Calculated properties

crystal & symmetry & case & method & remark & result \\
\hline
InAlP2 & P-4m2 & Ge on In's site, with the pure elements as reservoirs & r2SCAN with HSE06 band edges & not checked against measurements & formation energy with Fermi level in mid gap 0.95 eV; most stable charge with Fermi level in mid gap 1 e \\
amorphous Ga-Zn oxide (Ga:Zn = 5:1) & - & O atom (bonded to 3 Ga; 2.71 Å from the defect) at interstitial H (charge -1; as H on metal; nearest metals Ga at 1.6 Å, Ga at 2.7 Å, Ga at 3.2 Å, Ga at 3.2 Å and Zn at 3.4 Å) & r²SCAN & not checked against measurements; a learned potential made the glass; usually not the lowest form at this charge; includes a lasting rearrangement of the glass; without the cell's charged background, about 0.2 eV higher per unit of positive charge; with the core hole its sign may differ & initial-state O 1s binding-energy shift (relative to its element's mean in the defect-free film) -0.80 eV; initial-state O 1s binding-energy shift (relative to the same atom without the defect) -0.45 eV \\
TaCl$_{5}$ on bare hex-La$_{2}$O$_{3}$(0001) & - & coverage 0.83 per nm², intact & RPBE-D3//r2SCAN+rVV10 & not checked against measurements & adsorption energy (negative if bound) -2.54 eV \\
non-crystalline In–Ga–Zn oxide with [In]:[Ga]:[Zn] = 2:1:1 & - & O atom (bonded to 2 In, 1 Ga and 1 Zn; 2.90 Å from the defect) at an O vacancy holding two H (charge 0; as two H on metals; the missing O was bonded to 1 In, 2 Ga and 1 Zn; nearest metals Ga at 1.7 Å, Zn at 1.8 Å, In at 2.2 Å, Ga at 3.1 Å and In at 3.7 Å) & r²SCAN & not checked against measurements; a learned potential made the glass; with the core hole its sign may differ & initial-state O 1s binding-energy shift (relative to its element's mean in the defect-free film) 0.35 eV; initial-state O 1s binding-energy shift (relative to the same atom without the defect) 0.30 eV \\
bare Mo(110) surface & - & band of the N-H stretch of NH bonded to three Mo (one mode per cell) at the reacting site after the step NH2* → NH* + H* (earlier: NH2 is adsorbed alone), 1.1 nm² cell & GGA-PBEsol & the product may have lower forms & mean length of the stretching bonds 1.028 Å \\
solid Cr(tBu-dad)2 & - & molecular crystal, space group P-1, 4 formula units per primitive cell & rev-vdW-DF2 & - & mean Cr-N bond length 1.916 Å; mean Cr-C bond length 2.337 Å; shortest intermolecular H-H contact 2.16 Å; shortest intermolecular C-C contact 3.30 Å; shortest intermolecular C-H contact 2.76 Å \\
a Si dangling bond (backed by three N) with B in place of the Si near the interface of Si3N4 on the polar faces of GaN & - & 1.0 Å into the amorphous Si3N4 from interface 2, the N face, (000-1), of GaN against Si3N4 & HSE & one site in one model; shallow levels aren't counted & stable charge across the gap of GaN 0.00 e \\
low-cristobalite SiO$_{2}$ (101) facet terminated by single silanols at 4.9/nm² & - & O atom (in C2H6GaO3; bonded to C and O) of the adsorbed product of the step O-GaMe2* + O3 → O-GaMe(OOOMe)* (earlier: GaMe3 binds at O-H and loses Me as CH4), coverage 0.61 per nm² & PBEsol ΔSCF on r2SCAN+rVV10 geometries & not checked against measurements; the product may have lower forms & core-level O 1s binding-energy shift (relative to O bonded to O in gaseous O3) -2.75 eV \\
Si(001)-(2×1):H surface with SB steps of the rebonded type, bare only at the reaction site & - & reaction SiH2Cl2(g) → SiH2Cl* + Cl* (dissociative adsorption) at two neighbouring rebonded atoms at a step's foot (bare Si and bare Si), 4.73 nm² cell & rev-vdW-DF2//r2SCAN+rVV10 & not checked against measurements & adsorption energy before reaction (negative if bound) -0.38 eV; reaction energy (from the separated reactants to the product) -2.57 eV \\
polar orthorhombic hafnia & Pca2$_{1}$ & carbon-carbon pair (CO–CO), charge -1, spin 1/2, on the O site with 4 Hf at a mean 2.18 Å and the O site with 4 Hf at a mean 2.18 Å, about C1 symmetry, nucleus: Hf with 6 O at 2.03 to 2.86 Å and 2 C at 2.16 to 2.19 Å, 2.19 Å from the atom with the most spin & r2SCAN on HSE06 geometries & the electron may be partly the host's own & net spin on the atom (in its Voronoi cell) 0.005 electrons \\
interstitial H in amorphous In-W-Zn oxide (In:W:Zn = 3:1:2) & - & 155-atom sample no. 6 & r2SCAN + transition-state theory & a learned potential made the glass; the activation energy is too high, to judge by measurements on In-Ga-Zn oxides & activation energy of the defect's diffusivity (charge +1, 100 to 400 °C) 1.21 eV; log10 of the diffusivity's Arrhenius prefactor in cm²/s (charge +1, 100 to 400 °C) -1.5 \\
non-crystalline In–Ga–Zn oxide with [In]:[Ga]:[Zn] = 1:4:1 & - & Ga atom (bonded to 4 O; 3.24 Å from the defect) at interstitial H (charge -1; as a hydroxyl; nearest metals Ga at 2.5 Å, In at 2.7 Å, In at 2.8 Å, In at 3.2 Å and Ga at 3.2 Å) & HSE06 on r2SCAN geometries & such values missed their lab check; a learned potential made the glass; metals trap two of the electrons, and in HSE06 such forms are almost never as stable as charge +1 & quadrupole coupling C_Q of ⁷¹Ga 23.2 MHz \\